r²SCAN+rVV10 gives orthorhombic RbLiO (Pnma, no. 62) a theoretical electronic band gap of 3.0 eV. DFT-PBE predicts that tetragonal Ti3W5Cu6 (P4mm, no. 99) has a theoretical density of 11.80 g cm⁻³, a cohesive energy per atom of 5.71 eV atom⁻¹ and a total density of states (TDOS) at EF of 0.47 per eV per atom. r²SCAN+U predicts that monoclinic Fe3VO6 (C2/m, no. 12) has a theoretical density of 4.77 g cm⁻³, a decomposition energy (negative if stable) of 73 meV atom⁻¹ and a total density of states (TDOS) at EF of 0.11 per eV per atom. DFT-r2SCAN gives rhombohedral RbNa3SnO3 (R-3, no. 148) a theoretical density of 2.95 g cm⁻³, a decomposition energy (negative if stable) of 0 meV atom⁻¹ and a cohesive energy per atom of 3.48 eV atom⁻¹.